Compound; Symmetry; Case; Functional; Calculated E_gap [eV]; experimental value
In2TeSe; -; 2D sheet; HSE; 1.94; -
Al3NAs2; I-4m2; (100) surface, 7.5 Å film; revTPSS; 0.58; -
InGaAl2O6; Cm, monoclinic; -; HSE06@PBE; 4.59; -
Ca3NSb; Pm-3m; -; GGA-PBE; 0.41; -
Pb4SSe2Te; Cm, monoclinic; 2D sheet, 2 monolayers; HSE06@PBE; 1.27; -
β-tridymite SiO2; P63/mmc; -; LDA; 5.33; SiO2 (hexagonal, P3121): band gap 8.9 eV (direct)
HgCdSe2; P3m1, trigonal; (11-20) surface plane, 8.8 Å thick; HSEsol; 1.77; -
B2 IrAl; Pm-3m, cubic; (1 1 0) surface plane, 6.3 Å thick; LDA; 0.00; -
SnPtSe4; P2/m; sheet, 2 layers; rev-vdW-DF2; 0.66; -
SnSiO4; Cmmm; (010) surface, 6.4 Å film; PBE0@PBE; 4.09; -
RuNi; P4/mmm, tetragonal; (1 0 1) surface plane, 10.6 Å thick; BLYP; 0.00; -
W2MoS4Se2; Cm; sheet, 2 layers; HSE06@PBE; 1.79; -
In2AuSb3; Imm2, orthorhombic; (0 1 0) surface plane, 14.0 Å thick; GGA-PBE; 0.00; -
beta-Ge3N4; P63/m; (0001) surface, 7.8 Å film; HSE06@PBE; 1.86; -
Zn5S2Te3; R3m; -; PBE0; 1.96; -
Au4Cu; C2/m, monoclinic; -; GGA-PBE; 0.00; -